Calculated properties

compound	space group	method	crystal density [g/cc]	energy above the convex hull of competing phases [meV/atom]	cohesive energy (E$_{coh}$) [eV/atom]	DOS at E$_{F}$ [per eV per atom]
Sc$_{3}$TiAs$_{4}$	P6$_{3}$/mmc, No. 194	r²SCAN	5.08	17	4.97	0.23